Simulation summary

GFN1-xTB (tight binding) predicts that Ge3C (space group P21/m) has a volume of 18.6 Å3/atom.